Calculated properties

Compound, Space group, System, Functional, Remark, Result
cubic silicon carbide, F-43m, "boron replacing silicon at the carbon core of the Lomer edge dislocation, Burgers vector 1/2⟨110⟩, line along ⟨110⟩, glide plane (001), core structure: 5/7 ring, one defect per 12.3 Å of line", HSE06 on r2SCAN geometries, not checked against measurements; the crystal between the cell's cores is strongly sheared, "most stable charge state at the dislocation core with the Fermi level at mid-gap 0.00 e; stable q (bulk site, E_F − E_V = E_g/2) -1 e; (+1/0) transition level above the bulk valence band maximum for the defect at the dislocation core 0.91 eV; (0/-1) transition level above the bulk valence band maximum for the defect at the dislocation core 1.19 eV; 0/-1 charge-state transition energy in the bulk crystal, away from the dislocation, referenced to the bulk valence band edge 0.39 eV"
cubic silicon, Fd-3m, "Na_i at the 90° Shockley partial, Burgers vector 1/6⟨112⟩, line along ⟨110⟩, glide plane (111), core structure: glide set, with the single-period reconstruction, one defect per 15.4 Å of line", HSE06 on r2SCAN geometries, not checked against measurements, "most stable charge state at the dislocation core with the Fermi level at mid-gap 1 e; stable q (bulk site, E_F − E_V = E_g/2) 1 e"
cubic gallium arsenide, F-43m, "substitutional Se on the As site at the As-core 30° Shockley partial, Burgers vector 1/6⟨112⟩, line along ⟨110⟩, glide plane (111), core structure: glide set, with its core atoms paired along the line, one defect per 16.0 Å of line", HSE06 on r2SCAN geometries, not checked against measurements, "most stable charge state at the dislocation core with the Fermi level at mid-gap -1 e; stable q (bulk site, E_F − E_V = E_g/2) 1 e"